Crystal  Space group  Case  Theory  Result
SrAuAs  P-6m2  -1.2% biaxial strain in the (0001) plane  GGA-PBEsol  volume 24 Å³ per atom
Hf6CuGa2  P-62m  -  GGA-PBEsol  density of states within about 0.2 eV of the Fermi level 0.938 states/eV per atom
Ni5CoCu4Bi2  Cm  -  GGA-PBEsol  formation energy 0.2 eV per atom
CuPt-ordered Ga2PAs  R3m  -  GGA-PBEsol  lowest optical phonon at the zone centre (negative if imaginary) 67.38 cm⁻¹
Pt3GdGe  #99  -  HSE06  bulk modulus 134 GPa
Ag5ScMg4  #123  -  PET-OMat-S (machine-learned potential)  shear modulus (Hill average) 27.69 GPa; Young's modulus (Hill average) 72.58 GPa; elastic constant C11 82.45 GPa; elastic constant C12 53.59 GPa; elastic constant C13 55.12 GPa; elastic constant C33 82.44 GPa
GeSi2  #63  -  PET-OMat-S (machine-learned potential)  formation energy 0.5 eV per atom
V2ScB6  #194  -  PBEsol+DMFT  theoretical band gap 0.0 eV